| crystal | case | functional | remark | result |
|---|---|---|---|---|
| amorphous phase of TiSi₂O₆ | one NO molecule, at one cell's bottleneck, in a ring of 3 Ti, 4 Si and 7 O atoms, centred 1.97 Å from the nearest atom of the undisturbed glass, closest contact N to O 2.40 Å, at the transition state | r2SCAN+rVV10 | a learned potential made the glass; the search can miss sites where the gas takes an electron or reacts | net molecular charge (Bader) -0.02 e; guest-to-free-molecule spin moment ratio 0.95; length of the intramolecular bond (r_intra) 1.165 Å; maximum host-atom displacement 0.48 Å; glass deformation energy E_def 0.36 eV |
| amorphous phase of Al₂O₃ | one triplet O2 molecule, at one cell's bottleneck, centred 1.27 Å from the nearest atom of the undisturbed glass, closest contact O to O 2.14 Å, at the transition state | r2SCAN+rVV10 | a learned potential made the glass; bonds of the glass change; the search can miss sites where the gas takes an electron or reacts; for the intact gas, which may also react with the glass; the gas only turns or shifts at the saddle; the gas is partly an ion, which semilocal DFT favours; the barrier is only a lower bound for its path; a lower path may be missing | net molecular charge (Bader) -0.34 e; guest-to-free-molecule spin moment ratio 0.85; length of the intramolecular bond (r_intra) 1.260 Å; maximum host-atom displacement 2.51 Å; glass deformation energy E_def 4.09 eV; strain energy remaining after removal of the gas 2.63 eV |